Calculated properties

When calcium on the aluminum site paired with zinc on the aluminum site in aluminum nitride (charge +1, spin 3/2, about Cs symmetry, nucleus: Ca with 5 N at 2.19 to 2.74 Å, part of the defect, 2.22 Å from the atom with the most spin) is calculated with PBEsol on HSE06 geometries (remark: a state with opposed spins is lower; the ground state is unsure), the C_Q(⁴³Ca) is 2.35 MHz and the Voronoi spin population of the atom is 0.100 electrons.